gaseous Hf(O)H⁺, triplet, rearranged, cation of: hydridooxohafnium by ωB97X-D3(BJ) => hafnium–oxygen distance 1.831 Å, hafnium–hydrogen distance 2.792 Å, ∠H–Hf–O 0 degrees
third TS of the aqueous Hf(OH)3-OHf(OH)3 + H2SO4 reaction (Hf-O bond-breaking pathway, cluster model of HfO2), 3 further explicit waters, etchant at 1 mol/L, its parts already together, a path on which the metal first binds the new group; at this point: Hf-O breaks by B3LYP-D4/C-PCM => d(Hf–O) for the bond to the leaving group 3.138 Å, imaginary frequency (absolute value) 65 1/cm
the transition state in the aqueous cleavage of the Hf-O bond of Hf(OH)3-OAl(OH)2(H2O) (a cluster model of doped or mixed HfO2) by OH⁻, 3 further explicit waters, etchant at 1 mol/L, hydrolysis; at this point: Hf-O breaks by B3LYP-D4/C-PCM => d(Hf–O) for the bond to the leaving group 3.091 Å, imaginary frequency (absolute value) 113 1/cm
the gas-phase silylation Hf(CH3O)4 + SiH4 → Hf(CH3O)3(SiH3) + CH3OH by ωB97X-D3(BJ) => R_Hf–O (reacting bond in reactant 1) 1.93 Å, Mayer bond order of the first reactant's reacting hafnium–oxygen bond 0.98, atomic charge of Hf in the first reactant from Hirshfeld population analysis 0.88 e, internuclear distance of the reacting H–Si bond in the second reactant 1.48 Å, MBO of the reacting H–Si bond in reactant 2 0.96
the second intermediate in the aqueous cleavage of the Hf-O bond of Hf(OH)3-OHf(OH)3 (a cluster model of HfO2) by two HF, 3 further explicit waters, etchant at 1 mol/L, its parts already together, a path on which the metal first binds the new group; at this point: with the bond whole and a new group other than water on the metal by B3LYP-D4/C-PCM => d(Hf–O) for the bond to the leaving group 2.170 Å
third intermediate in the aqueous cleavage of the Hf-O bond of Hf(OH)3-OHf(OH)3 (a cluster model of HfO2) by two HF, 3 further explicit waters, etchant at 1 mol/L, its parts already together, a path on which the metal first binds the new group; at this point: with the bond whole and a new group other than water on the metal by B3LYP-D4/C-PCM => d(Hf–O) for the bond to the leaving group 2.521 Å
first intermediate in the aqueous cleavage of the Hf-O bond of Hf(OH)3-OTi(OH)3 (a cluster model of doped or mixed HfO2) by H2O2 (keeping its O-O bond), 3 further explicit waters, etchant at 1 mol/L, a path on which the metal first binds the new group; at this point: with the bond whole and a new group other than water on the metal by B3LYP-D4/C-PCM => d(Hf–O) for the bond to the leaving group 2.106 Å
gas-phase reaction Hf(CH3O)(MeCp)2(CH3) + HOSiH2OSiH2OH → Hf(OSiH2OSiH2OH)(MeCp)2(CH3) + CH3OH, second reactant: a molecular model of a pair of neighbouring silanols; surface modeled: silica by ωB97X-D3(BJ) => d(Hf–O) of the new bond in the first product 1.98 Å, Hf–O Mayer bond order in the first product (new bond) 0.92, Hf Hirshfeld charge (first product) 0.58 e, H-O distance (new bond, second product) 0.96 Å, Mayer bond order between the newly bonded H and O atoms in the second product 0.98